Simulation summary

| crystal | symmetry | system | method | substitution energy [eV] |
|---|---|---|---|---|
| C15 TaCo2 | Fd-3m | Pd substituting for Co, 1 in 16 | PET-OMat-S (machine-learned potential) | 0.4 |